First-principles data

NiSiBr6 (#123) by LDA+U (remark: doubtful) → spin polarisation near the Fermi level 8.97 %, largest spin moment on one atom 1.653 μB
In6SbAs2P3 (P31m), -2% biaxial strain in the (0001) plane by GGA-PBE → strain normal to the (0001) plane 1.064 %